First-principles data

Q: What does r²SCAN give for H in an interstitial position (Hᵢ) in cubic BAs (neutral, 1 unpaired electron)?
A: The distance from H to B (the nearest B) is 1.21 Å, the distance from H to As (the nearest As) is 1.74 Å and the distance from H to As (the 2nd to 4th nearest As) is 2.56 Å.